1. C [P6_3/mmc]: r2SCAN+rVV10 Fermi-level density of states 0.013 per eV per atom